Relaxed structures from a DFT study of Al(CH3)2 adsorbed on Al/Ir-terminated IrAl(110) precovered with 9.8 F per nm²

They can include metastable forms and reference structures, such as a clean host or a free molecule. Learned potentials proposed many of the starting structures, and made any amorphous part.

A slab (Al33C2F10H6Ir32), relaxed in rev-vdW-DF2 with the first 32 atoms held:
83
Lattice="10.4141 0 0 -3.4714 9.8185 0 0 0 25" pbc="T T F"
Ir 0.868 1.227 6
Al 3.471 1.227 6
Ir 6.075 1.227 6
Al 8.678 1.227 6
Al 0 3.682 6
Ir 2.603 3.682 6
Al 5.207 3.682 6
Ir 7.81 3.682 6
Ir -0.868 6.136 6
Al 1.736 6.136 6
Ir 4.339 6.136 6
Al 6.943 6.136 6
Al -1.736 8.591 6
Ir 0.868 8.591 6
Al 3.471 8.591 6
Ir 6.075 8.591 6
Al 0 0 8.126
Ir 2.603 0 8.126
Al 5.207 0 8.126
Ir 7.81 0 8.126
Ir -0.868 2.455 8.126
Al 1.736 2.455 8.126
Ir 4.339 2.455 8.126
Al 6.943 2.455 8.126
Al -1.736 4.909 8.126
Ir 0.868 4.909 8.126
Al 3.471 4.909 8.126
Ir 6.075 4.909 8.126
Ir -2.603 7.364 8.126
Al 0 7.364 8.126
Ir 2.603 7.364 8.126
Al 5.207 7.364 8.126
Al 3.488 1.215 10.206
Ir 6.037 1.239 10.183
Al 8.671 1.228 10.183
Ir 2.572 3.723 10.234
Al 5.226 3.706 10.203
Ir 7.821 3.681 10.158
Ir -0.823 6.123 10.175
Al 6.975 6.127 10.216
Ir 0.849 8.585 10.207
Al 3.419 8.582 10.219
Ir 0.882 1.206 10.285
Al -0.036 3.699 10.263
Ir 4.335 6.145 10.271
Al 1.714 6.16 10.315
Al -1.709 8.584 10.271
Ir 6.103 8.562 10.296
Ir 7.698 0.013 12.119
Ir 4.399 2.478 12.095
Ir 2.68 0.076 12.225
Ir 9.335 2.485 12.176
Ir 6.287 4.789 12.15
Ir -2.368 7.177 12.194
Al 1.62 2.596 12.442
Ir 0.709 4.886 12.365
Ir 2.572 7.43 12.367
Al 6.971 9.648 12.547
Al 3.366 5.061 12.569
Al 5.138 7.353 12.624
Al 6.888 2.391 12.758
Al 0.056 7.394 12.854
Al 8.654 4.82 13.141
F 6.353 8.248 13.739
F 10.02 0.972 13.822
F 3.659 3.843 13.811
F 5.155 5.97 13.792
Al 2.415 9.766 13.788
F 4.156 0.166 13.897
F 1.975 1.656 13.855
F 6.359 1.639 14.404
C 0.743 4.295 14.489
H 0.168 3.38 14.693
F 0.339 7.402 14.724
F 8.292 4.858 14.79
Al 2.165 7.164 14.838
H 1.759 4.126 14.856
H 0.267 5.09 15.072
F 2.557 8.907 15.356
H 3.367 5.184 16.005
C 2.852 6.102 16.315
H 3.579 6.725 16.859
H 2.048 5.827 17.015

A slab (Al33C2F10H6Ir32), relaxed in rev-vdW-DF2 with the first 32 atoms held:
83
Lattice="10.4141 0 0 -3.4714 9.8185 0 0 0 25" pbc="T T F"
Ir 0.868 1.227 6
Al 3.471 1.227 6
Ir 6.075 1.227 6
Al 8.678 1.227 6
Al 0 3.682 6
Ir 2.603 3.682 6
Al 5.207 3.682 6
Ir 7.81 3.682 6
Ir -0.868 6.136 6
Al 1.736 6.136 6
Ir 4.339 6.136 6
Al 6.943 6.136 6
Al -1.736 8.591 6
Ir 0.868 8.591 6
Al 3.471 8.591 6
Ir 6.075 8.591 6
Al 0 0 8.126
Ir 2.603 0 8.126
Al 5.207 0 8.126
Ir 7.81 0 8.126
Ir -0.868 2.455 8.126
Al 1.736 2.455 8.126
Ir 4.339 2.455 8.126
Al 6.943 2.455 8.126
Al -1.736 4.909 8.126
Ir 0.868 4.909 8.126
Al 3.471 4.909 8.126
Ir 6.075 4.909 8.126
Ir -2.603 7.364 8.126
Al 0 7.364 8.126
Ir 2.603 7.364 8.126
Al 5.207 7.364 8.126
Al 3.47 1.204 10.244
Al 8.653 1.242 10.243
Ir 0.821 1.255 10.206
Ir 6.047 1.26 10.208
Ir 2.61 3.674 10.209
Ir 7.81 3.675 10.19
Ir -0.855 6.138 10.221
Al 1.77 6.129 10.181
Al 6.941 6.136 10.177
Ir 4.338 6.161 10.237
Al -1.743 8.597 10.213
Ir 0.835 8.605 10.22
Al 3.442 8.622 10.248
Ir 6.031 8.61 10.227
Al 0.008 3.695 10.258
Al 5.176 3.685 10.305
Ir 7.656 7.424 12.146
Ir 2.326 0.122 12.187
Ir 7.558 0.163 12.225
Ir 9.405 2.559 12.241
Ir 6.156 4.947 12.212
Ir 0.88 5.072 12.164
Ir 2.428 7.463 12.169
Ir 4.147 2.48 12.257
Al -1.682 4.992 12.501
Al 6.739 9.817 12.491
Al 5.082 7.388 12.617
Al -0.101 7.5 12.63
Al 1.656 2.573 12.659
Al 6.832 2.509 12.81
Al 3.976 4.629 13.612
F -1.237 6.382 13.791
F 5.614 8.876 13.805
Al 1.986 9.412 13.788
F 4.778 1.216 14.013
F 2.242 4.699 13.975
F 4.129 6.489 13.966
F 0.162 8.743 13.989
F 0.61 2.306 14.058
F 6.858 2.75 14.629
F 4.565 4.13 15.229
H 7.024 5.945 15.295
F 2.64 8.987 15.268
Al 6.146 3.645 16.07
C 7.133 5.324 16.202
H 8.213 5.172 16.36
H 5.206 1.459 17.018
H 6.768 5.936 17.043
C 5.714 2.34 17.438
H 6.621 1.977 17.947
H 5.059 2.768 18.214

A slab (Al33C2F10H6Ir32), relaxed in rev-vdW-DF2 with the first 32 atoms held:
83
Lattice="10.4141 0 0 -3.4714 9.8185 0 0 0 25" pbc="T T F"
Ir 0.868 1.227 6
Al 3.471 1.227 6
Ir 6.075 1.227 6
Al 8.678 1.227 6
Al 0 3.682 6
Ir 2.603 3.682 6
Al 5.207 3.682 6
Ir 7.81 3.682 6
Ir -0.868 6.136 6
Al 1.736 6.136 6
Ir 4.339 6.136 6
Al 6.943 6.136 6
Al -1.736 8.591 6
Ir 0.868 8.591 6
Al 3.471 8.591 6
Ir 6.075 8.591 6
Al 0 0 8.126
Ir 2.603 0 8.126
Al 5.207 0 8.126
Ir 7.81 0 8.126
Ir -0.868 2.455 8.126
Al 1.736 2.455 8.126
Ir 4.339 2.455 8.126
Al 6.943 2.455 8.126
Al -1.736 4.909 8.126
Ir 0.868 4.909 8.126
Al 3.471 4.909 8.126
Ir 6.075 4.909 8.126
Ir -2.603 7.364 8.126
Al 0 7.364 8.126
Ir 2.603 7.364 8.126
Al 5.207 7.364 8.126
Al 3.472 1.216 10.239
Ir 6.056 1.234 10.175
Ir 0.847 1.255 10.213
Al -0.003 3.697 10.213
Ir 2.624 3.673 10.239
Ir 7.781 3.706 10.18
Al 1.736 6.148 10.243
Ir 4.365 6.116 10.201
Ir -0.882 6.155 10.208
Al -1.74 8.59 10.219
Ir 0.875 8.582 10.229
Al 3.485 8.604 10.232
Ir 6.062 8.585 10.226
Al 8.69 1.227 10.254
Al 5.211 3.652 10.252
Al 6.963 6.159 10.297
Ir 2.394 0.076 12.174
Ir 7.646 0.161 12.189
Ir 9.346 2.662 12.153
Ir 0.692 5.064 12.184
Ir 2.608 7.37 12.2
Ir 4.307 2.349 12.323
Ir 6.032 4.877 12.279
Ir -2.66 7.589 12.259
Al 3.454 4.838 12.487
Al 1.639 9.754 12.513
Al 1.672 2.519 12.566
Al 5.29 7.355 12.566
Al -1.787 5.092 12.703
Al 6.834 2.474 12.816
F 2.177 4.069 13.736
Al 0.423 0.001 13.842
Al 0.581 7.143 13.839
F 0.483 1.902 13.931
F -1.178 7.273 13.938
F 5.617 9.693 13.936
F 4.235 7.263 13.972
F 0.73 9.011 13.983
C 4.104 2.092 14.487
F 8.393 4.946 14.559
F 6.959 2.764 14.657
Al 6.623 4.572 14.706
H 3.162 1.601 14.767
H 4.913 1.498 14.926
H 4.119 3.088 14.948
F 1.173 6.575 15.289
F -2.434 9.445 15.345
H 4.691 5.218 16.274
C 5.789 5.24 16.323
H 6.091 6.288 16.474
H 6.113 4.657 17.198

A slab (Al33C2F10H6Ir32), relaxed in rev-vdW-DF2 with the first 32 atoms held:
83
Lattice="10.4141 0 0 -3.4714 9.8185 0 0 0 25" pbc="T T F"
Ir 0.868 1.227 6
Al 3.471 1.227 6
Ir 6.075 1.227 6
Al 8.678 1.227 6
Al 0 3.682 6
Ir 2.603 3.682 6
Al 5.207 3.682 6
Ir 7.81 3.682 6
Ir -0.868 6.136 6
Al 1.736 6.136 6
Ir 4.339 6.136 6
Al 6.943 6.136 6
Al -1.736 8.591 6
Ir 0.868 8.591 6
Al 3.471 8.591 6
Ir 6.075 8.591 6
Al 0 0 8.126
Ir 2.603 0 8.126
Al 5.207 0 8.126
Ir 7.81 0 8.126
Ir -0.868 2.455 8.126
Al 1.736 2.455 8.126
Ir 4.339 2.455 8.126
Al 6.943 2.455 8.126
Al -1.736 4.909 8.126
Ir 0.868 4.909 8.126
Al 3.471 4.909 8.126
Ir 6.075 4.909 8.126
Ir -2.603 7.364 8.126
Al 0 7.364 8.126
Ir 2.603 7.364 8.126
Al 5.207 7.364 8.126
Al 3.487 1.201 10.194
Ir 6.055 1.242 10.203
Al 8.677 1.228 10.172
Al 0 3.67 10.246
Ir 2.576 3.695 10.215
Al 5.2 3.684 10.232
Ir 7.791 3.712 10.223
Ir -0.851 6.118 10.211
Al 6.944 6.143 10.219
Ir 4.315 6.159 10.189
Ir 0.89 8.566 10.169
Ir 6.079 8.599 10.228
Ir 0.887 1.218 10.263
Al 1.75 6.126 10.295
Al -1.736 8.579 10.262
Al 3.457 8.594 10.279
Ir 4.26 2.445 12.143
Ir 9.331 2.506 12.143
Ir 2.635 0.057 12.181
Ir 7.708 0.144 12.167
Ir 5.884 5.058 12.161
Ir 7.666 7.389 12.213
Ir 0.751 4.842 12.327
Al 0.066 7.381 12.347
Ir 2.625 7.402 12.349
Al -3.387 9.815 12.623
Al 3.361 4.97 12.713
Al 1.598 2.498 12.782
Al 6.777 2.487 12.783
Al 8.6 4.888 12.78
Al 5.191 7.499 12.979
F 0.417 1.468 13.835
Al 2.242 9.573 13.756
F 7.261 3.922 13.907
F 5.763 9.309 13.865
F 2.841 2.574 14.032
F -1.903 6.196 13.995
F 0.511 9.615 14.053
F 5.959 1.562 14.216
C 0.52 4.574 14.496
F 3.513 5.104 14.502
H -0.326 3.928 14.779
F 4.92 7.174 14.78
H 0.341 5.564 14.928
Al 3.108 6.935 14.943
H 1.417 4.151 14.959
F 2.92 8.899 15.231
C 2.271 6.59 16.672
H 1.257 7.012 16.733
H 2.221 5.524 16.93
H 2.869 7.107 17.441

A slab (Al33C2F10H6Ir32), relaxed in rev-vdW-DF2 with the first 32 atoms held:
83
Lattice="10.4141 0 0 -3.4714 9.8185 0 0 0 25" pbc="T T F"
Ir 0.868 1.227 6
Al 3.471 1.227 6
Ir 6.075 1.227 6
Al 8.678 1.227 6
Al 0 3.682 6
Ir 2.603 3.682 6
Al 5.207 3.682 6
Ir 7.81 3.682 6
Ir -0.868 6.136 6
Al 1.736 6.136 6
Ir 4.339 6.136 6
Al 6.943 6.136 6
Al -1.736 8.591 6
Ir 0.868 8.591 6
Al 3.471 8.591 6
Ir 6.075 8.591 6
Al 0 0 8.126
Ir 2.603 0 8.126
Al 5.207 0 8.126
Ir 7.81 0 8.126
Ir -0.868 2.455 8.126
Al 1.736 2.455 8.126
Ir 4.339 2.455 8.126
Al 6.943 2.455 8.126
Al -1.736 4.909 8.126
Ir 0.868 4.909 8.126
Al 3.471 4.909 8.126
Ir 6.075 4.909 8.126
Ir -2.603 7.364 8.126
Al 0 7.364 8.126
Ir 2.603 7.364 8.126
Al 5.207 7.364 8.126
Ir 0.859 1.227 10.209
Al 3.485 1.229 10.205
Ir 6.053 1.228 10.209
Al 8.685 1.228 10.169
Ir 2.567 3.71 10.171
Al 5.19 3.707 10.244
Ir 7.787 3.709 10.205
Ir -0.834 6.12 10.25
Ir 4.327 6.146 10.192
Al 6.944 6.155 10.24
Al -1.713 8.611 10.249
Ir 0.874 8.552 10.213
Ir 6.071 8.584 10.217
Al 0.009 3.655 10.26
Al 1.752 6.112 10.326
Al 3.456 8.58 10.261
Ir 7.725 0.106 12.145
Ir 2.537 0.203 12.17
Ir 9.292 2.506 12.153
Ir 4.098 2.603 12.154
Ir 5.96 5.059 12.214
Ir 7.723 7.479 12.185
Ir 0.815 4.739 12.361
Ir 2.686 7.381 12.351
Al 6.7 2.463 12.483
Al -1.748 4.945 12.548
Al 0.179 7.346 12.543
Al 0.048 0.071 12.586
Al 3.424 4.97 12.802
Al 5.263 7.474 13.053
Al 1.743 2.495 13.328
Al 2.241 9.587 13.682
F 0.198 1.527 13.849
F -1.023 7.235 13.84
F 5.754 9.261 13.842
F 0.497 9.572 13.901
F 5.839 1.637 13.978
F 7.678 4.762 13.988
C 0.397 4.595 14.512
F 3.485 5.149 14.593
F 2.483 2.394 14.841
H -0.317 3.802 14.777
F 4.899 7.203 14.847
H -0.031 5.542 14.858
Al 3.08 6.99 14.961
H 1.323 4.422 15.069
F 2.904 9.006 15.191
C 2.132 6.725 16.643
H 1.092 7.082 16.586
H 2.121 5.677 16.969
H 2.628 7.33 17.419

A slab (Al32F10Ir32), relaxed in rev-vdW-DF2 with the first 32 atoms held:
74
Lattice="10.4141 0 0 -3.4714 9.8185 0 0 0 25" pbc="T T F"
Ir 0.868 1.227 6
Al 3.471 1.227 6
Ir 6.075 1.227 6
Al 8.678 1.227 6
Al 0 3.682 6
Ir 2.603 3.682 6
Al 5.207 3.682 6
Ir 7.81 3.682 6
Ir -0.868 6.136 6
Al 1.736 6.136 6
Ir 4.339 6.136 6
Al 6.943 6.136 6
Al -1.736 8.591 6
Ir 0.868 8.591 6
Al 3.471 8.591 6
Ir 6.075 8.591 6
Al 0 0 8.126
Ir 2.603 0 8.126
Al 5.207 0 8.126
Ir 7.81 0 8.126
Ir -0.868 2.455 8.126
Al 1.736 2.455 8.126
Ir 4.339 2.455 8.126
Al 6.943 2.455 8.126
Al -1.736 4.909 8.126
Ir 0.868 4.909 8.126
Al 3.471 4.909 8.126
Ir 6.075 4.909 8.126
Ir -2.603 7.364 8.126
Al 0 7.364 8.126
Ir 2.603 7.364 8.126
Al 5.207 7.364 8.126
Ir 0.847 1.248 10.181
Al 3.493 1.209 10.223
Al 8.668 1.237 10.239
Ir 6.074 1.255 10.231
Al 0.008 3.695 10.245
Ir 2.58 3.691 10.212
Ir 7.798 3.671 10.214
Al 1.756 6.119 10.223
Al 6.932 6.146 10.238
Ir -0.888 6.157 10.181
Ir 4.338 6.164 10.229
Al -1.727 8.604 10.245
Ir 0.845 8.599 10.213
Ir 6.062 8.581 10.215
Al 5.181 3.696 10.252
Al 3.444 8.606 10.254
Ir 7.689 0.052 12.226
Ir 2.401 0.222 12.184
Ir 9.464 2.543 12.212
Ir 4.117 2.573 12.194
Ir 5.95 4.96 12.224
Ir 0.667 5.129 12.183
Ir 2.382 7.479 12.195
Ir 7.729 7.452 12.211
Al 10.307 0.038 12.373
Al 8.57 4.946 12.374
Al 6.786 2.334 12.715
Al 5.05 7.243 12.714
Al 1.694 2.742 12.812
Al -0.041 7.653 12.81
Al 3.904 4.613 13.8
Al 2.172 9.523 13.796
F 5.423 1.544 13.911
F 7.111 3.66 13.882
F 2.064 4.345 13.924
F 3.684 6.452 13.911
F 5.377 8.566 13.881
F 0.332 9.256 13.923
F 0.519 2.189 14.02
F -1.207 7.089 14.021
F 4.418 4.172 15.317
F 2.684 9.081 15.313
